Computed values

When a neutral Au_Ni center (site 2 of 3) in Sn5InAu3Ni3 in P3m1 (supercell size: 36 atoms) is calculated with DFT (PBEsol), the mean density of states in a window of roughly ±0.4 eV centred on EF is 0.425 states/eV per atom.

We ran HSE06 hybrid DFT on ordered BaNiSi0.25Ge1.75 in Cm and found that its mean density of states in a window of roughly ±0.4 eV centred on EF is 0.448 states/eV per atom and its mixing enthalpy with respect to Cmcm BaNiGe2 and Cmcm BaNiSi2 is 6.704 meV/atom.

We ran SOGGA on a S_O center in Nb2O2F3 in C2/c (on 1 of 8 sublattice sites) and found that its mean density of states in a window of roughly ±0.4 eV centred on EF is 0.355 states/eV per atom.

When Pd7V5 in C2/m is calculated with r2SCAN meta-GGA, the mean density of states in a window of roughly ±0.4 eV centred on EF is 0.947 states/eV per atom.

We ran DFT-LDA on Nb5Cr in Cmmm and found that its mean density of states in a window of roughly ±0.4 eV centred on EF is 1.270 states/eV per atom.

We ran DFT (PBEsol) on bcc V and found that its mean density of states in a window of roughly ±0.4 eV centred on EF is 1.601 states/eV per atom.

We ran HSE06 hybrid DFT on a Pd_Ta center in A15 AuTa3 (on 1 of 24 sublattice sites) and found that its mean density of states in a window of roughly ±0.4 eV centred on EF is 0.769 states/eV per atom.

When a neutral Pd-on-Hf antisite in Hf2VPd9 in P4/mmm (24-atom cell) is calculated with HISS, the mean density of states in a window of roughly ±0.4 eV centred on EF is 0.365 states/eV per atom, the electron spin polarization in an energy window around EF is 6.71 %, the cell spin magnetic moment is 3.72 μ_B and the max. atomic spin moment ms is 2.181 μ_B.

We ran r2SCAN meta-GGA on a neutral V_Y center (site 1 of 2) in Ga3ZnY2 in P3m1 (supercell size: 24 atoms) and found that its mean density of states in a window of roughly ±0.4 eV centred on EF is 0.314 states/eV per atom.

When NiPdGe in P4/nmm is calculated with r2SCAN+rVV10, the mean density of states in a window of roughly ±0.4 eV centred on EF is 0.207 states/eV per atom.

When a Bi_Ge center (site 1 of 4) in Ge4Si5C3 in P3m1 (on 1 of 12 sublattice sites) is calculated with DFT (PBEsol), the mean density of states in a window of roughly ±0.4 eV centred on EF is 0.148 states/eV per atom.

When a neutral In interstitial in Ag12CuIn3 in P4/mmm (32-atom cell) is calculated with HSE06 hybrid DFT, the mean density of states in a window of roughly ±0.4 eV centred on EF is 0.247 states/eV per atom.

We ran r2SCAN+rVV10 on Fe2SrNAs in Cmcm and found that its mean density of states in a window of roughly ±0.4 eV centred on EF is 0.711 states/eV per atom.

We ran DFT (PBEsol) on a neutral Ga-on-W antisite in WCo2Ga in P4/mmm (32-atom cell) and found that its mean density of states in a window of roughly ±0.4 eV centred on EF is 0.655 states/eV per atom.

When Ru3Nb2TaGeSi2 in Amm2 is calculated with N12, the mean density of states in a window of roughly ±0.4 eV centred on EF is 0.711 states/eV per atom.

When a neutral V_Rh center in Ni2PtRhGe2 in P4mm (supercell size: 24 atoms) is calculated with r2SCAN meta-GGA, the mean density of states in a window of roughly ±0.4 eV centred on EF is 0.393 states/eV per atom.